Relaxed structures from a DFT study of Cu on Zn's site in ZnSe (F-43m)

They can include metastable forms and reference structures, such as a clean host or a free molecule. Learned potentials proposed many of the starting structures, and made any amorphous part.

A periodic cell (CuSe108Zn107, charge -1), relaxed in HSE06:
216
Lattice="0 16.9995 0 -16.9995 0 0 0 0 16.9995" pbc="T T T"
Zn -11.351 0 0
Zn -5.649 0 0
Cu 0 0 0
Zn -14.194 2.806 0.034
Zn -8.5 2.83 0
Zn 0 5.649 0
Zn -11.335 5.665 0.002
Zn -5.665 5.665 -0.002
Zn -14.17 8.5 0
Zn -8.5 8.5 0
Zn -2.83 8.5 0
Zn -11.335 11.335 -0.002
Zn -5.665 11.335 0.002
Zn 0 11.351 0
Zn -8.5 14.17 0
Zn -2.806 14.194 0.033
Se -15.602 1.398 1.398
Se -9.919 1.416 1.416
Se -4.24 1.417 1.416
Se -7.082 4.249 1.417
Se -1.416 4.24 1.416
Se -12.746 4.253 1.415
Se -15.584 7.081 1.416
Se -9.915 7.084 1.417
Se -4.249 7.083 1.417
Se -12.751 9.917 1.417
Se -7.084 9.916 1.417
Se -1.416 9.92 1.416
Se -4.253 12.747 1.415
Se -15.583 12.76 1.416
Se -9.917 12.751 1.417
Se -12.76 15.583 1.416
Se -7.08 15.584 1.416
Se -1.398 15.602 1.398
Zn -14.193 0.034 2.806
Zn -8.5 0 2.83
Zn -16.966 2.806 2.806
Zn -11.34 2.833 2.833
Zn -5.656 2.824 2.824
Zn -14.167 5.66 2.833
Zn -8.499 5.664 2.832
Zn -2.824 5.656 2.824
Zn -11.336 8.501 2.832
Zn -5.664 8.499 2.832
Zn 0 8.5 2.83
Zn -14.176 11.344 2.824
Zn -8.501 11.336 2.832
Zn -2.833 11.34 2.833
Zn -11.344 14.176 2.824
Zn -5.66 14.167 2.833
Zn -0.033 14.194 2.806
Zn -2.806 16.966 2.806
Se -7.082 1.418 4.249
Se -1.416 1.417 4.24
Se -4.249 4.249 4.249
Se -7.083 7.083 4.25
Se -1.417 7.083 4.249
Se -15.582 9.917 4.249
Se -9.917 9.917 4.25
Se -12.751 12.751 4.249
Se -15.583 15.584 4.24
Se -9.917 15.582 4.249
Se -12.746 1.415 4.253
Se -15.584 4.253 4.253
Se -9.916 4.251 4.25
Se -12.749 7.084 4.25
Se -4.25 9.916 4.25
Se -7.084 12.75 4.25
Se -1.415 12.747 4.253
Se -4.253 15.585 4.253
Zn 0 0 5.649
Zn -11.335 0.002 5.665
Zn -5.665 -0.002 5.665
Zn -14.167 2.833 5.66
Zn -8.499 2.832 5.664
Zn -2.824 2.824 5.655
Zn -11.334 5.665 5.666
Zn -5.663 5.663 5.663
Zn 0.002 5.665 5.665
Zn -14.168 8.501 5.664
Zn -8.5 8.5 5.665
Zn -2.832 8.499 5.664
Zn -11.336 11.336 5.663
Zn -5.665 11.334 5.665
Zn -0.002 11.335 5.664
Zn -14.176 14.176 5.655
Zn -8.5 14.168 5.664
Zn -2.833 14.167 5.66
Se -15.584 1.416 7.08
Se -9.915 1.417 7.084
Se -4.249 1.418 7.082
Se -1.417 4.249 7.082
Se -12.749 4.251 7.084
Se -7.083 4.25 7.083
Se -15.582 7.084 7.084
Se -9.916 7.084 7.083
Se -4.25 7.083 7.083
Se -12.749 9.917 7.083
Se -7.083 9.916 7.083
Se -1.417 9.916 7.084
Se -9.917 12.75 7.083
Se -4.25 12.75 7.084
Se -15.582 12.751 7.082
Se -12.751 15.582 7.082
Se -7.084 15.583 7.084
Se -1.416 15.584 7.08
Zn -14.17 0 8.5
Zn -8.5 0 8.5
Zn -2.83 0 8.5
Zn -11.336 2.832 8.501
Zn -5.664 2.832 8.499
Zn 0 2.83 8.5
Zn -14.168 5.664 8.501
Zn -8.5 5.665 8.5
Zn -2.832 5.664 8.499
Zn -11.335 8.5 8.5
Zn -5.665 8.5 8.5
Zn 0 8.5 8.5
Zn -14.168 11.335 8.499
Zn -8.5 11.334 8.5
Zn -2.832 11.336 8.5
Zn -11.335 14.168 8.499
Zn -5.664 14.168 8.5
Zn 0 14.17 8.5
Se -12.751 1.417 9.917
Se -7.084 1.417 9.915
Se -1.416 1.416 9.919
Se -15.582 4.249 9.917
Se -9.917 4.25 9.917
Se -4.25 4.251 9.916
Se -12.749 7.083 9.917
Se -7.083 7.084 9.916
Se -1.417 7.084 9.915
Se -15.582 9.915 9.915
Se -9.916 9.916 9.916
Se -4.25 9.917 9.917
Se -12.749 12.749 9.916
Se -7.083 12.75 9.917
Se -1.417 12.751 9.917
Se -15.584 15.584 9.919
Se -9.915 15.583 9.915
Se -4.249 15.582 9.917
Zn -5.665 0.002 11.335
Zn -14.176 2.824 11.344
Zn -8.501 2.832 11.336
Zn -2.833 2.833 11.34
Zn -11.337 5.663 11.337
Zn -5.666 5.665 11.334
Zn -0.002 5.665 11.335
Zn -14.168 8.499 11.336
Zn -8.5 8.5 11.334
Zn -2.832 8.501 11.335
Zn -11.334 11.334 11.334
Zn -5.663 11.336 11.336
Zn 0.002 11.335 11.335
Zn -14.167 14.167 11.34
Zn -8.499 14.168 11.335
Zn -2.824 14.176 11.344
Zn -11.335 16.998 11.335
Zn 0 0 11.351
Se -4.253 1.415 12.746
Se -7.084 4.251 12.749
Se -1.415 4.253 12.746
Se -9.917 7.083 12.749
Se -4.25 7.084 12.749
Se -12.749 9.916 12.749
Se -7.083 9.917 12.749
Se -15.584 12.747 12.746
Se -9.916 12.749 12.749
Se -12.747 15.585 12.746
Se -15.583 1.416 12.76
Se -9.917 1.417 12.751
Se -12.751 4.249 12.751
Se -15.582 7.083 12.751
Se -1.417 9.917 12.751
Se -4.249 12.751 12.75
Se -7.082 15.582 12.751
Se -1.416 15.583 12.76
Zn -8.5 0 14.17
Zn -2.806 0.034 14.193
Zn -11.344 2.824 14.176
Zn -5.66 2.833 14.167
Zn -0.034 2.806 14.194
Zn -14.176 5.655 14.176
Zn -8.501 5.664 14.168
Zn -2.833 5.66 14.167
Zn -11.336 8.499 14.168
Zn -5.664 8.501 14.168
Zn 0 8.5 14.17
Zn -14.167 11.34 14.167
Zn -8.499 11.335 14.168
Zn -2.824 11.344 14.175
Zn -16.966 14.193 14.193
Zn -11.34 14.167 14.167
Zn -5.655 14.176 14.175
Zn -14.194 16.966 14.194
Se -12.76 1.416 15.583
Se -7.08 1.416 15.584
Se -1.398 1.398 15.602
Se -15.583 4.24 15.583
Se -9.917 4.249 15.582
Se -4.253 4.253 15.584
Se -12.751 7.083 15.582
Se -7.084 7.084 15.582
Se -1.416 7.081 15.584
Se -15.584 9.919 15.584
Se -9.915 9.915 15.582
Se -4.249 9.917 15.582
Se -12.746 12.747 15.584
Se -7.082 12.751 15.582
Se -1.416 12.76 15.583
Se -15.602 15.602 15.602
Se -9.919 15.584 15.584
Se -4.24 15.584 15.583
Zn -2.806 2.807 16.966
Zn -14.193 14.193 16.966

A periodic cell (CuSe108Zn107, net moment 1 μB), relaxed in HSE06:
216
Lattice="0 16.9995 0 -16.9995 0 0 0 0 16.9995" pbc="T T T"
Zn -11.325 0 -0.002
Zn -5.672 0.001 0.002
Zn -8.499 2.836 0
Zn -2.863 2.86 0.01
Zn -5.675 5.675 0.004
Zn 0.001 5.674 -0.002
Zn -14.164 8.5 0
Zn -8.501 8.498 0
Zn -2.835 8.5 0.001
Zn -11.324 11.324 0.004
Zn 0.001 11.327 0.002
Zn -14.14 14.136 0.009
Zn -2.857 14.142 0.006
Zn -8.499 14.164 0.001
Se -15.583 1.417 1.323
Se -9.912 1.417 1.418
Se -4.261 1.42 1.418
Se -12.74 4.259 1.416
Se -7.086 4.252 1.419
Se -1.424 4.265 1.413
Se -15.582 7.087 1.418
Se -9.915 7.084 1.42
Se -4.253 7.086 1.419
Se -12.747 9.914 1.419
Se -7.088 9.912 1.421
Se -1.418 9.914 1.419
Se -15.579 12.738 1.418
Se -9.913 12.747 1.419
Se -4.267 12.732 1.423
Se -12.735 15.575 1.413
Se -7.085 15.581 1.419
Se -1.423 15.576 1.358
Zn -8.499 -0.001 2.836
Zn -11.334 2.831 2.831
Zn -5.672 2.833 2.839
Zn -0.004 2.813 2.783
Zn -14.168 5.666 2.831
Zn -8.502 5.665 2.837
Zn -2.836 5.673 2.84
Zn -11.334 8.497 2.837
Zn -5.668 8.5 2.839
Zn 0 8.5 2.836
Zn -14.166 11.327 2.839
Zn -8.5 11.331 2.839
Zn -2.836 11.329 2.837
Zn -11.326 14.163 2.839
Zn -5.67 14.164 2.837
Zn -0.02 14.173 2.794
Zn -14.187 16.995 2.783
Zn -2.826 16.979 2.794
Se -12.77 1.409 4.223
Se -1.414 1.406 4.218
Se -15.59 4.229 4.223
Se -1.416 12.754 4.24
Se -15.593 15.585 4.218
Se -4.245 15.583 4.24
Se -7.085 1.415 4.255
Se -9.92 4.246 4.253
Se -4.249 4.249 4.25
Se -12.753 7.08 4.253
Se -7.084 7.08 4.254
Se -1.415 7.084 4.255
Se -15.584 9.914 4.255
Se -9.919 9.915 4.254
Se -4.25 9.914 4.257
Se -12.75 12.75 4.25
Se -7.085 12.749 4.257
Se -9.915 15.584 4.255
Zn -0.001 -0.001 5.648
Zn -2.824 2.822 5.649
Zn -14.177 14.175 5.649
Zn -11.348 0.001 5.655
Zn -14.173 2.826 5.655
Zn -8.503 2.83 5.671
Zn -11.337 5.662 5.669
Zn -5.665 5.664 5.67
Zn 0.001 5.652 5.655
Zn -14.169 8.496 5.671
Zn -8.5 8.499 5.67
Zn -2.831 8.5 5.674
Zn -11.336 11.334 5.67
Zn -5.665 11.335 5.672
Zn -0.002 11.34 5.663
Zn -8.499 14.168 5.674
Zn -2.832 14.168 5.66
Zn -5.66 16.997 5.663
Se -15.587 1.412 7.075
Se -9.926 1.412 7.08
Se -4.24 1.414 7.077
Se -12.758 4.241 7.077
Se -7.082 4.246 7.085
Se -1.414 4.239 7.076
Se -15.587 7.073 7.08
Se -9.919 7.08 7.083
Se -4.248 7.08 7.087
Se -12.754 9.917 7.085
Se -7.083 9.916 7.086
Se -1.414 9.922 7.086
Se -15.585 12.759 7.077
Se -9.919 12.752 7.087
Se -4.245 12.754 7.085
Se -12.76 15.585 7.076
Se -7.077 15.585 7.086
Se -1.413 15.586 7.076
Zn -14.173 0 8.5
Zn -8.501 0 8.5
Zn -2.826 0 8.5
Zn -11.341 2.828 8.5
Zn -5.659 2.829 8.497
Zn 0 2.826 8.5
Zn -14.171 5.658 8.5
Zn -8.5 5.664 8.499
Zn -2.828 5.658 8.497
Zn -11.335 8.499 8.499
Zn -5.664 8.5 8.501
Zn 0.001 8.498 8.5
Zn -14.171 11.34 8.496
Zn -8.5 11.335 8.501
Zn -2.828 11.341 8.506
Zn -11.341 14.171 8.497
Zn -5.659 14.171 8.505
Zn 0 14.173 8.5
Se -12.758 1.415 9.921
Se -7.074 1.413 9.917
Se -1.412 1.413 9.924
Se -15.584 4.241 9.921
Se -9.919 4.246 9.911
Se -4.244 4.243 9.918
Se -12.753 7.08 9.911
Se -7.082 7.082 9.915
Se -1.414 7.077 9.915
Se -15.586 9.925 9.916
Se -9.918 9.917 9.915
Se -4.247 9.919 9.915
Se -12.756 12.756 9.918
Se -7.08 12.752 9.915
Se -1.413 12.761 9.925
Se -15.586 15.587 9.924
Se -9.922 15.585 9.915
Se -4.238 15.586 9.925
Zn -11.341 -0.001 11.338
Zn -5.653 0.003 11.343
Zn -14.175 2.825 11.348
Zn -8.497 2.831 11.325
Zn -2.829 2.829 11.342
Zn -11.334 5.665 11.328
Zn -5.663 5.664 11.329
Zn -0.001 5.659 11.338
Zn -14.168 8.503 11.325
Zn -8.499 8.5 11.33
Zn -2.83 8.499 11.328
Zn -16.996 11.346 11.343
Zn -11.335 11.336 11.329
Zn -5.663 11.336 11.332
Zn -14.17 14.171 11.342
Zn -8.5 14.169 11.328
Zn -16.997 0.002 11.352
Zn -2.821 14.178 11.354
Se -9.912 1.416 12.743
Se -7.082 4.248 12.744
Se -12.748 4.251 12.747
Se -15.583 7.087 12.743
Se -9.916 7.083 12.744
Se -4.248 7.084 12.745
Se -12.751 9.917 12.744
Se -7.081 9.918 12.746
Se -1.415 9.917 12.746
Se -9.915 12.751 12.745
Se -7.082 15.584 12.746
Se -15.586 1.413 12.779
Se -4.232 1.413 12.772
Se -1.413 4.242 12.763
Se -15.586 12.766 12.772
Se -4.247 12.752 12.751
Se -12.757 15.586 12.762
Se -1.406 15.593 12.785
Zn -8.499 0 14.164
Zn -2.813 0.01 14.219
Zn -11.323 2.837 14.157
Zn -5.668 2.834 14.166
Zn -0.007 2.827 14.203
Zn -14.162 5.676 14.157
Zn -8.497 5.668 14.161
Zn -2.833 5.669 14.165
Zn -11.331 8.502 14.161
Zn -5.665 8.5 14.162
Zn 0.001 8.5 14.164
Zn -14.165 11.331 14.166
Zn -8.499 11.334 14.162
Zn -2.832 11.331 14.165
Zn -16.989 14.186 14.219
Zn -11.331 14.166 14.165
Zn -5.668 14.167 14.165
Zn -14.172 16.991 14.203
Se -12.731 1.423 15.578
Se -7.085 1.418 15.581
Se -15.576 4.268 15.578
Se -9.912 4.253 15.58
Se -4.264 4.265 15.579
Se -12.746 7.087 15.58
Se -7.085 7.087 15.579
Se -1.418 7.087 15.581
Se -15.581 9.914 15.581
Se -9.912 9.914 15.579
Se -4.251 9.915 15.581
Se -12.734 12.735 15.579
Se -7.084 12.748 15.581
Se -1.42 12.742 15.589
Se -9.912 15.581 15.581
Se -4.257 15.579 15.59
Se -1.409 1.437 15.659
Se -15.562 15.589 15.659
Cu -0.001 -0.001 16.993
Zn -14.139 2.86 16.975
Zn -11.327 5.673 16.994
Zn -5.676 11.323 16.997

A periodic cell (CuSe108Zn107, charge -1), relaxed in HSE06:
216
Lattice="0 16.9995 0 -16.9995 0 0 0 0 16.9995" pbc="T T T"
Zn -11.351 0 0
Zn -5.649 0 0
Cu -0.001 0 0
Zn -14.194 2.806 0.034
Zn -8.5 2.83 0
Zn 0 5.648 0
Zn -11.335 5.664 0.002
Zn -14.17 8.5 0
Zn -8.5 8.5 0
Zn -2.83 8.5 0
Zn -5.665 11.335 0.002
Zn 0 11.351 0
Zn -8.5 14.17 0
Zn -2.806 14.194 0.033
Se -15.602 1.398 1.398
Se -9.919 1.416 1.416
Se -4.24 1.417 1.416
Se -7.083 4.249 1.417
Se -1.416 4.24 1.416
Se -12.747 4.253 1.415
Se -15.584 7.08 1.415
Se -9.915 7.084 1.417
Se -4.249 7.083 1.417
Se -12.751 9.917 1.417
Se -7.084 9.916 1.417
Se -1.416 9.919 1.415
Se -4.253 12.747 1.414
Se -15.583 12.76 1.416
Se -9.917 12.751 1.417
Se -12.76 15.583 1.416
Se -7.08 15.584 1.415
Se -1.398 15.602 1.397
Zn -14.194 0.034 2.806
Zn -8.5 0 2.829
Zn -16.966 2.806 2.806
Zn -11.34 2.833 2.833
Zn -5.656 2.824 2.824
Zn -14.167 5.66 2.833
Zn -8.499 5.664 2.832
Zn -2.824 5.655 2.824
Zn -11.336 8.501 2.832
Zn -5.664 8.499 2.832
Zn 0 8.5 2.829
Zn -14.176 11.344 2.824
Zn -8.501 11.335 2.832
Zn -2.833 11.34 2.833
Zn -11.344 14.175 2.824
Zn -5.66 14.167 2.833
Zn -0.033 14.194 2.806
Zn -2.806 16.966 2.806
Se -7.083 1.418 4.248
Se -1.416 1.417 4.24
Se -4.249 4.249 4.249
Se -7.083 7.083 4.25
Se -1.417 7.083 4.249
Se -15.582 9.917 4.249
Se -9.917 9.917 4.25
Se -4.25 9.916 4.25
Se -7.084 12.749 4.25
Se -12.751 12.751 4.249
Se -15.583 15.583 4.24
Se -9.917 15.582 4.249
Se -12.746 1.415 4.253
Se -15.584 4.253 4.253
Se -9.916 4.251 4.25
Se -12.749 7.084 4.25
Se -1.415 12.747 4.253
Se -4.253 15.585 4.253
Zn 0 0 5.648
Zn -11.335 0.002 5.664
Zn -14.167 2.833 5.66
Zn -8.499 2.832 5.664
Zn -2.824 2.824 5.655
Zn -11.334 5.665 5.665
Zn -5.663 5.663 5.663
Zn 0.002 5.664 5.664
Zn -14.168 8.5 5.664
Zn -8.5 8.5 5.665
Zn -2.832 8.499 5.664
Zn -11.336 11.336 5.663
Zn -5.665 11.334 5.665
Zn -0.002 11.335 5.664
Zn -14.176 14.175 5.655
Zn -8.501 14.168 5.664
Zn -2.833 14.167 5.659
Zn -5.665 16.998 5.664
Se -15.584 1.416 7.08
Se -9.915 1.417 7.084
Se -4.249 1.417 7.082
Se -1.417 4.249 7.082
Se -12.749 4.25 7.084
Se -7.083 4.25 7.083
Se -15.583 7.084 7.084
Se -9.916 7.084 7.083
Se -4.25 7.083 7.082
Se -12.749 9.917 7.083
Se -7.083 9.916 7.083
Se -1.417 9.916 7.084
Se -9.917 12.75 7.082
Se -4.25 12.749 7.083
Se -15.582 12.751 7.082
Se -12.751 15.582 7.082
Se -7.084 15.583 7.084
Se -1.416 15.584 7.08
Zn -14.17 0 8.5
Zn -8.5 0 8.5
Zn -2.83 0 8.5
Zn -11.336 2.832 8.501
Zn -5.664 2.832 8.499
Zn 0 2.83 8.5
Zn -14.168 5.664 8.501
Zn -8.5 5.665 8.5
Zn -2.832 5.664 8.499
Zn -11.335 8.5 8.5
Zn -5.665 8.5 8.5
Zn 0 8.5 8.5
Zn -14.168 11.335 8.499
Zn -8.5 11.334 8.5
Zn -2.832 11.335 8.5
Zn -11.336 14.168 8.499
Zn -5.664 14.168 8.5
Zn 0 14.17 8.5
Se -12.751 1.417 9.917
Se -7.084 1.417 9.915
Se -1.416 1.416 9.919
Se -15.582 4.249 9.917
Se -9.917 4.25 9.917
Se -4.25 4.25 9.915
Se -12.75 7.083 9.917
Se -7.083 7.083 9.916
Se -1.417 7.084 9.915
Se -15.583 9.915 9.915
Se -9.916 9.916 9.916
Se -4.25 9.917 9.916
Se -12.749 12.749 9.915
Se -7.083 12.75 9.916
Se -1.417 12.751 9.917
Se -15.584 15.584 9.919
Se -9.915 15.583 9.915
Se -4.249 15.582 9.917
Zn -5.665 0.002 11.335
Zn -14.176 2.824 11.344
Zn -8.501 2.832 11.335
Zn -2.833 2.833 11.34
Zn -11.337 5.663 11.336
Zn -5.666 5.665 11.334
Zn -0.002 5.664 11.335
Zn -14.168 8.499 11.335
Zn -8.5 8.5 11.334
Zn -2.832 8.5 11.335
Zn -11.334 11.334 11.334
Zn -5.664 11.336 11.336
Zn 0.001 11.335 11.335
Zn -14.167 14.167 11.34
Zn -8.499 14.168 11.335
Zn -2.824 14.175 11.344
Zn -11.335 16.998 11.335
Zn 0 0 11.351
Se -4.253 1.415 12.746
Se -7.084 4.25 12.749
Se -1.415 4.253 12.746
Se -9.917 7.083 12.749
Se -4.25 7.084 12.749
Se -12.749 9.916 12.749
Se -7.083 9.917 12.749
Se -15.585 12.746 12.746
Se -9.916 12.749 12.749
Se -12.747 15.584 12.746
Se -15.583 1.416 12.759
Se -9.917 1.417 12.751
Se -12.751 4.249 12.751
Se -15.582 7.082 12.751
Se -1.417 9.917 12.75
Se -4.249 12.751 12.75
Se -7.083 15.582 12.75
Se -1.417 15.583 12.759
Zn -8.5 0 14.17
Zn -2.806 0.033 14.193
Zn -11.345 2.824 14.176
Zn -5.66 2.833 14.166
Zn -0.034 2.806 14.193
Zn -14.176 5.655 14.176
Zn -8.501 5.664 14.168
Zn -2.833 5.66 14.167
Zn -11.336 8.499 14.168
Zn -5.664 8.501 14.168
Zn 0 8.5 14.17
Zn -14.167 11.34 14.167
Zn -8.499 11.335 14.168
Zn -2.824 11.344 14.175
Zn -16.966 14.193 14.193
Zn -11.34 14.167 14.166
Zn -5.656 14.175 14.175
Zn -14.194 16.966 14.194
Se -12.76 1.416 15.583
Se -7.08 1.416 15.584
Se -1.398 1.398 15.601
Se -15.583 4.24 15.583
Se -9.917 4.249 15.582
Se -4.253 4.253 15.584
Se -12.751 7.082 15.582
Se -7.084 7.084 15.582
Se -1.416 7.08 15.584
Se -15.584 9.919 15.584
Se -9.915 9.915 15.582
Se -4.249 9.917 15.582
Se -12.746 12.746 15.584
Se -7.082 12.751 15.582
Se -1.416 12.76 15.583
Se -15.602 15.601 15.601
Se -9.919 15.584 15.584
Se -4.24 15.583 15.583
Zn -2.806 2.806 16.966
Zn -5.665 5.665 16.998
Zn -11.335 11.335 16.998
Zn -14.193 14.193 16.966
